First-principles data

According to r2SCAN, CaIn₃Pt₂ (Pn-3m, No. 224) has a DOS at the Fermi level of 0.57 per eV per atom.